Simulation summary

rucklidgeite (PbBi2Te4) (space group R-3m)
functional: r2SCAN+rVV10
lattice thermal conductivity in its best direction at 300 K by the Boltzmann equation in r2SCAN: 1.53 W/(m K)

9R perovskite barium metasilicate
functional: r²SCAN
lattice thermal conductivity in its best direction at 300 K by the Boltzmann equation in r2SCAN: 5.87 W/(m K)